First-principles data

We ran r2SCAN+rVV10 on amorphous Ta78Y22 oxide (remark: a learned potential made the glass) and found that its constant-volume specific heat (harmonic approximation, 100 K) is 0.133 J/(g K), its constant-volume specific heat (harmonic approximation, 150 K) is 0.197 J/(g K), its constant-volume specific heat (harmonic approximation, 200 K) is 0.245 J/(g K), its constant-volume specific heat (harmonic approximation, 250 K) is 0.282 J/(g K), its constant-volume specific heat (harmonic approximation, 300 K) is 0.309 J/(g K) and its constant-volume specific heat (harmonic approximation, 400 K) is 0.346 J/(g K).
When melt-quenched amorphous Si$_{91}$O$_9$ (ρ = 2.122 g/cm³) is calculated with r2SCAN+rVV10 (remark: a learned potential made the glass), the pressure P is -2.8 GPa.
We ran r2SCAN with HSE06's shift on amorphous Si27Sb10Se63 (remark: a learned potential made the glass; this method failed a lab check: Tauc gap, between like materials) and found that its theoretical optical band gap (Tauc) is 2.064 eV.
When Zn substituting for Ti in melt-quenched amorphous Ti$_{33.33}$O$_{66.67}$ (at.%) is calculated with hybrid DFT (HSE06) (remark: this method failed its lab check; a learned potential made the glass), the SD of the (0/-1) level above E$_V$ over sites is 0.32 eV, the SD of the (-1/-2) level above E$_V$ over sites is 0.18 eV and the SD of the (0/-2) level above E$_V$ over sites is 0.17 eV.
We ran hybrid DFT (HSE06) on an interstitial Fe atom in melt-quenched amorphous Hf$_{33.33}$O$_{66.67}$ (at.%) (site-averaged) (remark: this method failed its lab check; a learned potential made the glass) and found that its Hubbard correlation energy U_eff of the center with charge +3 is 1.80 eV, its Hubbard correlation energy U_eff of the center with charge +2 is 2.04 eV and its Hubbard correlation energy U_eff of the center with charge +1 is 0.81 eV.
When melt-quenched amorphous As$_{18}$Sb$_{24}$Se$_{58}$ is calculated with r2SCAN+rVV10 (remark: a learned potential made the glass), the constant-volume specific heat (harmonic approximation, 500 K) is 0.278 J/(g K) and the constant-volume specific heat (harmonic approximation, 600 K) is 0.279 J/(g K).
We ran r2SCAN+rVV10 on melt-quenched amorphous (HfO$_2$)$_{0.72}$(SiO$_2$)$_{0.28}$ (remark: a learned potential made the glass) and found that its constant-volume specific heat (harmonic approximation, 500 K) is 0.383 J/(g K) and its constant-volume specific heat (harmonic approximation, 600 K) is 0.399 J/(g K).
We ran r2SCAN+rVV10 on amorphous Ge32Se39Te29 (remark: a learned potential made the glass) and found that its mean Born charge of Ge is 2.29 e, its mean Born charge of Se is -1.54 e and its mean Born charge of Te is -0.49 e.
When amorphous In59Zn27Ga14 oxide is calculated with r2SCAN+rVV10 (remark: a learned potential made the glass; this method failed its lab check; its conductivities tend to be low), the κ at 300 K in the Allen-Feldman model is 0.788 W m⁻¹ K⁻¹ and the D$_{th}$ at 300 K is 0.306 mm²/s.
We ran DFT (r2SCAN) on Bi substituting for Ge in melt-quenched amorphous Ge$_{33.33}$O$_{66.67}$ (at.%) (site-averaged) (remark: the same calculation in HSE06 failed its lab check; a learned potential made the glass) and found that its trap level E$_t$ − E$_v$ (1+/0) is 1.15 eV, its trap level E$_t$ − E$_v$ (0/1-) is 1.70 eV, its trap level E$_t$ − E$_v$ (1-/2-) is 5.17 eV and its trap level E$_t$ − E$_v$ (1+/1-) is 1.42 eV.
When melt-quenched amorphous Hf$_{0.82}$Sc$_{0.18}$O$_{1.296}$N$_{0.409}$ is calculated with r2SCAN+rVV10 (remark: a learned potential made the glass), the ε$_∞$ is 5.16 and the ε(0) is 23.6.
When melt-quenched amorphous Si$_{29}$Te$_{31}$Se$_{40}$ is calculated with r2SCAN with HSE06's shift (remark: a learned potential made the glass; this method failed a lab check: Tauc gap, between like materials), the theoretical optical band gap (Tauc) is 1.647 eV.